{"compound": "InNa7O4", "space_group": "C2/m, No. 12", "method": "DFT-PBE", "calculated E_g [eV]": 0.00}